Simulation summary

Crystal & System & Method & Remark & Segregation energy relative to a substitutional site in bulk Mo (negative = favorable segregation) [eV] \\
\hline
silicon at the Σ11 (332)[1-10] symmetric tilt boundary of body-centered cubic Mo & substituting for Mo 3.8 Å from the boundary plane, one solute atom per 0.93 nm² & r²SCAN & this method missed its lab check & 0.06 \\